Simulation summary

PET-OMat-S (machine-learned potential) gives Y3Sc4GaN8 (Pm) a formation energy of -1.6 eV per atom.
PET-MAD-S 1.6 (machine-learned potential) gives NaKGeF6 (F-43m) a formation energy of -3.0 eV per atom.
optB88-vdW gives NbWSe4 (P-6m2) a formation energy of -0.7 eV per atom.
r2SCAN+D4 predicts that MgZnO2 (P3m1) (remark: doubtful: it includes the strain energy of another functional's geometry) has a formation energy of -2.3 eV per atom.